Crystal & Symmetry & Method & Result \\
\hline
monoclinic titanium vanadium aluminum nitride (Ti$_{4}$V$_{2}$Al$_{3}$N$_{3}$) & C2/c, No. 15 & r²SCAN & nearest neighbours (V–N) 2.02 Å; nearest neighbours (Ti–N) 2.06 Å; nearest neighbours (V–Al) 2.75 Å \\
triclinic silver gold germanide (Ag$_{4}$Au$_{7}$Ge) & P-1, No. 2 & r²SCAN & nearest neighbours (Au–Ge) 2.57 Å; nearest neighbours (Au–Au) 2.71 Å; nearest neighbours (Ag–Ag) 2.83 Å; nearest neighbours (Ag–Au) 2.83 Å \\
tetragonal intermetallic MgPt$_{5}$Bi & P4/mmm, No. 123 & r²SCAN & nearest neighbours (Mg–Pt) 2.78 Å; nearest neighbours (Pt–Pt) 2.78 Å; nearest neighbours (Pt–Bi) 2.81 Å \\
orthorhombic intermetallic SrCa$_{5}$Au$_{6}$ & Cmmm, No. 65 & r²SCAN & nearest neighbours (Ca–Au) 3.07 Å; nearest neighbours (Sr–Au) 3.22 Å \\
monoclinic CH$_{6}$BeBr$_{3}$P & Pc, No. 7 & r²SCAN+rVV10 & nearest neighbours (C–H) 1.09 Å; nearest neighbours (P–H) 1.39 Å; nearest neighbours (Be–Br) 2.13 Å \\
hexagonal intermetallic SrPd$_{2}$ & P6$_{3}$/mmc, No. 194 & r²SCAN & nearest neighbours (Pd–Pd) 2.76 Å; nearest neighbours (Sr–Pd) 3.24 Å \\
monoclinic ZnMn$_{2}$(PO$_{4}$)$_{2}$·H$_{2}$O & P2$_{1}$/c, No. 14 & r²SCAN+U & nearest neighbours (H–O) 0.97 Å; nearest neighbours (P–O) 1.54 Å; nearest neighbours (Zn–O) 1.95 Å; nearest neighbours (Mn–O) 2.14 Å \\
triclinic CuNa$_{2}$O$_{8}$Se$_{2}$ & P-1, No. 2 & r²SCAN & nearest neighbours (Se–O) 1.63 Å; nearest neighbours (Cu–O) 1.94 Å; nearest neighbours (Na–O) 2.34 Å \\
cubic AtSeTa & F-43m, No. 216 & r²SCAN+rVV10 & nearest neighbours (Ta–Se) 2.54 Å; nearest neighbours (Ta–At) 3.09 Å \\
AlNS$_2$Cl$_4$ & Pnma & r²SCAN+rVV10 & nearest neighbours (N–S) 1.49 Å; nearest neighbours (Al–Cl) 2.14 Å \\
monoclinic palladium platinum fluoride (PdPtF$_{5}$) & C2/c, No. 15 & r²SCAN & nearest neighbours (Pt–F) 1.95 Å; nearest neighbours (Pd–F) 2.02 Å \\
tetragonal lanthanum palladium selenide (LaPd$_{4}$Se$_{2}$) & P4$_{2}$/mnm, No. 136 & r²SCAN & nearest neighbours (Pd–Se) 2.59 Å; nearest neighbours (La–Se) 3.14 Å \\
cubic intermetallic LiZrPdTl & F-43m, No. 216 & r²SCAN & nearest neighbours (Li–Tl) 2.83 Å; nearest neighbours (Li–Zr) 2.83 Å; nearest neighbours (Zr–Pd) 2.83 Å \\
triclinic C$_{18}$H$_{14}$N$_{4}$O$_{6}$Zn & P-1, No. 2 & r²SCAN+rVV10 & nearest neighbours (O–H) 0.99 Å; nearest neighbours (C–H) 1.08 Å; nearest neighbours (C–O) 1.26 Å; nearest neighbours (O–N) 1.27 Å; nearest neighbours (C–N) 1.32 Å; nearest neighbours (C–C) 1.37 Å \\
RbPrSeS & R3m & r²SCAN+rVV10 & nearest neighbours (Pr–S) 2.90 Å; nearest neighbours (Pr–Se) 2.99 Å; nearest neighbours (Rb–S) 3.37 Å \\
orthorhombic neptunium americium oxide (NpAmO$_{3}$) & Pnma, No. 62 & r²SCAN+U & nearest neighbours (Np–O) 2.26 Å; nearest neighbours (Am–O) 2.42 Å \\